Computed values

Formula  Symmetry  Case  Functional  Result
orthorhombic Ag2SiSe3  Cmc21  -  r²SCAN+rVV10  shear modulus 12 GPa; Young's modulus 34 GPa
rhombohedral HgZnSeS  R3m  -  HSE06  computed least direct gap 1.23 eV; computed band gap with spin-orbit coupling 1.18 eV
DyPt4In4  P63/mmc  (11-20) surface  r2SCAN  work function 4.35 eV
monoclinic AgIn31Te16Se32  Cm  -  r²SCAN+rVV10  formation energy -0.54 eV per atom